Computed values

Within GGA-PBEsol, Zn3Cu (P63/mmc) is found to have a resistivity at 300 K of 4 μΩ cm.